Simulation summary

[B2GP-PLYP-D3(BJ)//ωB97X-D3(BJ)] gas-phase dissociative electron attachment e⁻ + Ti(C5Me5) → Ti + C5Me5⁻ (remark: not checked against measurements; a ground state's spin is unsure): thermochemical threshold energy at 0 K = 2.00 eV
[ωB97M-V//ωB97X-D3(BJ)] dissociative attachment process e + HNSi → H⁻ + SiN in the gas phase, parent molecule: iminosilylene (remark: not checked against measurements): thermochemical threshold energy at 0 K = 4.71 eV
[r²SCAN-D4//ωB97X-D3(BJ)] gas-phase dissociative ionization e⁻ + MoO2EtCl → Mo(O)EtCl⁺ + O + 2 e⁻ (remark: not checked against measurements): thermochemical threshold energy at 0 K = 14.08 eV
[CCSD(T)//ωB97X-D3(BJ)] reaction BCl(NH2)2(g) + e⁻ → B(NH2)2⁻(g) + Cl(g) (remark: not checked against measurements): thermochemical threshold energy at 0 K = 5.13 eV
[PBE0-D3(BJ)//ωB97X-D3(BJ)] dissociative attachment process e + GaHFCl → H⁻ + GaFCl in the gas phase (remark: not checked against measurements): thermochemical threshold energy at 0 K = 2.60 eV
[ωB97M-V//ωB97X-D3(BJ)] the gas-phase dissociative electron attachment e⁻ + MoF5(NH2) → MoF5 + NH2⁻ (remark: not checked against measurements): thermochemical threshold energy at 0 K = 1.34 eV
[r²SCAN-D4//ωB97X-D3(BJ)] gas-phase dissociative ionization e⁻ + Ir(MeCp)(C4H6) → Ir(C4H6)⁺ + MeCp + 2 e⁻, ligand: butadiene (remark: not checked against measurements): thermochemical threshold energy at 0 K = 11.61 eV
[PBE0-D3(BJ)//ωB97X-D3(BJ)] gas-phase dissociative electron attachment e⁻ + RhMeF2 → RhF2⁻ + CH3 (remark: not checked against measurements): thermochemical threshold energy at 0 K = -0.60 eV
[r²SCAN-D4//ωB97X-D3(BJ)] gas-phase ion-pair formation e⁻ + InMe(nBu) → In(nBu)⁺ + CH3⁻ + e⁻ (remark: not checked against measurements): thermochemical threshold energy at 0 K = 7.94 eV
[B2GP-PLYP-D3(BJ)//ωB97X-D3(BJ)] polar dissociation of an isolated AlCl(OH2) molecule to Al(OH2)⁺ and Cl⁻ by electron impact (remark: not checked against measurements): thermochemical threshold energy at 0 K = 6.63 eV
[B2GP-PLYP-D3(BJ)//ωB97X-D3(BJ)] the gas-phase dissociative electron attachment e⁻ + CHF=CH → C2HF⁻ + H, parent molecule: 2-fluorovinyl radical (remark: not checked against measurements): thermochemical threshold energy at 0 K = 2.26 eV
[PBE0-D3(BJ)//ωB97X-D3(BJ)] polar dissociation of an isolated SnBr3 molecule to SnBr2⁺ and Br⁻ by electron impact (remark: not checked against measurements): thermochemical threshold energy at 0 K = 7.66 eV
[CCSD(T)//ωB97X-D3(BJ)] gas-phase dissociative electron attachment e⁻ + SiMe2(nBu) → SiMe(nBu) + CH3⁻ (remark: not checked against measurements): thermochemical threshold energy at 0 K = 2.63 eV
[PBE0-D3(BJ)//ωB97X-D3(BJ)] the gas-phase dissociative ionization e⁻ + SiCl2(C2H4) → SiCl2⁺ + C2H4 + 2 e⁻ (remark: not checked against measurements): thermochemical threshold energy at 0 K = 10.62 eV
[ωB97M-V//ωB97X-D3(BJ)] reaction MoH2Cl4(g) + e⁻ → MoH2Cl3⁺(g, rearranged) + Cl⁻(g) + e⁻ (remark: not checked against measurements; the neutral has a lower form): thermochemical threshold energy at 0 K = 6.58 eV
[CCSD(T)//ωB97X-D3(BJ)] the gas-phase dissociative electron attachment e⁻ + SiEtCl3 → SiEtCl2 + Cl⁻ (remark: not checked against measurements): thermochemical threshold energy at 0 K = 1.28 eV
[B2GP-PLYP-D3(BJ)//ωB97X-D3(BJ)] gas-phase dissociative electron attachment e⁻ + TiCpH3 → TiCpH2⁻ + H (remark: not checked against measurements): thermochemical threshold energy at 0 K = 1.59 eV
[PBE0-D3(BJ)//ωB97X-D3(BJ)] the gas-phase dissociative electron attachment e⁻ + Mg(OH) → Mg + OH⁻ (remark: not checked against measurements): thermochemical threshold energy at 0 K = 1.43 eV
[PBE0-D3(BJ)//ωB97X-D3(BJ)] gas-phase dissociative electron attachment e⁻ + SiH2(NHtBu) → SiH(NHtBu)⁻ + H (remark: not checked against measurements): thermochemical threshold energy at 0 K = 2.10 eV
[CCSD(T)//ωB97X-D3(BJ)] gas-phase ion-pair process e⁻ + SiH2(CF3) → SiH2⁺ + CF3⁻ + e⁻ (remark: not checked against measurements): thermochemical threshold energy at 0 K = 9.95 eV
[B2GP-PLYP-D3(BJ)//ωB97X-D3(BJ)] the gas-phase dissociative ionization e⁻ + BF3(py) → BF3 + pyridine⁺ + 2 e⁻, py: pyridine (remark: not checked against measurements): thermochemical threshold energy at 0 K = 10.11 eV
[ωB97M-V//ωB97X-D3(BJ)] gas-phase dissociative ionization e⁻ + Y(EtCp) → Y + EtCp⁺ + 2 e⁻ (remark: not checked against measurements; a ground state's spin is unsure; an atom's spin-orbit lowering may be too small): thermochemical threshold energy at 0 K = 11.92 eV
[r²SCAN-D4//ωB97X-D3(BJ)] reaction SeH(CF3)(g) + e⁻ → Se(CF3)⁻(g) + H(g) (remark: not checked against measurements): thermochemical threshold energy at 0 K = 0.37 eV
[PBE0-D3(BJ)//ωB97X-D3(BJ)] the gas-phase dissociative ionization e⁻ + Mo(CNMe) → Mo⁺ + CNMe + 2 e⁻, CNMe: methyl isocyanide (remark: not checked against measurements; a ground state's spin is unsure): thermochemical threshold energy at 0 K = 7.99 eV
[CCSD(T)//ωB97X-D3(BJ)] gas-phase EI fragmentation GeHCl + e⁻ → [GeCl]⁺ + H + 2e⁻ (remark: not checked against measurements): thermochemical threshold energy at 0 K = 10.17 eV
[PBE0-D3(BJ)//ωB97X-D3(BJ)] gas-phase dissociative ionization e⁻ + HfF4(NHMe2) → HfF4⁺ + HNMe2 + 2 e⁻ (remark: not checked against measurements): thermochemical threshold energy at 0 K = 15.01 eV
[ωB97M-V//ωB97X-D3(BJ)] dissociative electron capture by gaseous MgCl(NCO) to form the MgCl⁻ anion and neutral NCO (remark: not checked against measurements): thermochemical threshold energy at 0 K = 3.13 eV
[ωB97M-V//ωB97X-D3(BJ)] gas-phase dissociative electron attachment e⁻ + SnMe3(OSiH3) → SnMe3 + SiH3O⁻ (remark: not checked against measurements): thermochemical threshold energy at 0 K = 1.20 eV
[r²SCAN-D4//ωB97X-D3(BJ)] gas-phase dissociative ionization e⁻ + InMe(PH3) → In(PH3) + CH3⁺ + 2 e⁻ (remark: not checked against measurements): thermochemical threshold energy at 0 K = 12.14 eV
[B2GP-PLYP-D3(BJ)//ωB97X-D3(BJ)] gas-phase electron-impact dissociative ionization CH3CHF + e⁻ → CH3CH⁺ (rearranged) + F + 2e⁻, parent molecule: 1-fluoroethyl radical (remark: not checked against measurements): thermochemical threshold energy at 0 K = 12.42 eV
[r²SCAN-D4//ωB97X-D3(BJ)] gas-phase electron-impact dissociative ionization Mo(C6H6) + e⁻ → C6H6⁺ + Mo + 2e⁻ (remark: not checked against measurements): thermochemical threshold energy at 0 K = 9.71 eV
[B2GP-PLYP-D3(BJ)//ωB97X-D3(BJ)] gas-phase EI fragmentation RhFCl2 + e⁻ → [RhCl2]⁺ + F + 2e⁻ (remark: not checked against measurements; a ground state's spin is unsure): thermochemical threshold energy at 0 K = 12.82 eV